Calculated properties

amorphous gallium zinc oxide with an atomic Ga:Zn ratio of 1:1, O atom (bonded to 1 Ga and 2 Zn at 1.85 to 1.89 Å), defect-free, quenched sample 3
functional: LAK on r2SCAN geometries
remark: such values missed their lab check; a learned potential made the glass
¹⁷O quadrupole coupling C_Q (eQV_zz/h): 3.31 MHz